Computed values

Compound, Space group, Case, Method, "Mean κL at 300 K (BTE, PBEsol) [W/mK]"
BiRhS, Pca21, temperature: 300, Boltzmann equation in PBEsol, 16.58
trigonal BeAuScS3, P-3m1, temperature: 300, Boltzmann equation in PBEsol, 7.01